GW (G₀W₀@PBE) run on NaNCO (R3m) finished: theoretical smallest direct gap = 7.843 eV
r²SCAN+rVV10+SOC run on C14H24Ge2 (C2/m) (remark: doubtful) finished: mh* (harmonic average over directions) = 2.865 m₀